r²SCAN gives Cu₃Ag in C2/m an ε_1 at 633 nm of -11 and a dielectric loss factor ε″ at 633 nm wavelength of 6.2.